Calculated properties

| compound | system | method | remark | result |
|---|---|---|---|---|
| (2×2)-O/Ru(0001) (0.25 ML, hcp hollow) | surface Ru atom (bonded to H and 9 Ru, and to C of the adsorbate; 1.2 Å below the adsorbate-free surface's top heavy atom) beside intact adsorbed Pt(MeCp)Me3, adsorption density 0.99 nm⁻² | RPBE ΔSCF on r²SCAN+rVV10 geometries | its lab check passed, but had no case like this; partly dissociated, with a bond stretched by over 18% | core-level Ru 3d5/2 binding energy (from the Fermi level, calibrated to one measured line) 279.67 eV; core-level Ru 3d5/2 binding-energy shift (relative to the substrate's own line) -0.32 eV |
| bare RuAl(110) | surface Ru atom (bonded to 6 Al and 4 Ru, and to Cl of the adsorbate; level with the adsorbate-free surface's top heavy atom; one of 2 alike) beside reacted SiMe2Cl2 (split into C2H6Si (on Ru) and 2 × Cl (on Al and Ru)), coverage 1.00 per nm² | RPBE ΔSCF on r²SCAN+rVV10 geometries | its lab check passed, but had no case like this; its calibration, in a metal, may not carry over; other products may be lower | core-level Ru 3d5/2 binding energy (from the Fermi level, calibrated to one measured line) 278.62 eV |